Computed values

We ran HSE06 + a hydrogenic model with r²SCAN's band mass on Sb on Pb's site in galena (PbS) in Fm-3m (remark: spin-orbit coupling matters here, and is left out; this method missed its lab check) and found that its transition level above valence band (+1/0) is 0.80 eV and its transition level below conduction band (+1/0) is 0.00 eV.
We ran transition-state theory on rev-vdW-DF2//r²SCAN+rVV10 on the reaction B(CH3)3(g) → B(CH3)2* + CH3* (dissociative adsorption; the two halves go to the two atoms of one dimer) at whichever two nearby dimer atoms give the lowest path (bare Si and bare Si) on adsorbate-free Si(001)-(2 × 1) (simulation box cross-sectional area: 2.36 nm2) (remark: r2SCAN+rVV10 missed its lab check on barriers) and found that its log10 of the rate of crossing the barrier in s⁻¹ (from the gas at 1 Torr, per free site, 400 °C) is 2.7, its log10 of the rate of crossing the barrier in s⁻¹ (from the gas at 1 Torr, per free site, 600 °C) is 2.1, its log10 of the rate of crossing the barrier in s⁻¹ (from the gas at 1 Torr, per free site, 800 °C) is 1.8, its log10 of the rate of crossing the barrier in s⁻¹ (from the gas at 1 Torr, per free site, 1000 °C) is 1.6, its log10 of the rate constant of crossing the barrier in s⁻¹ (from the adsorbed state, 400 °C) is 10.2 and its log10 of the rate constant of crossing the barrier in s⁻¹ (from the adsorbed state, 600 °C) is 10.6.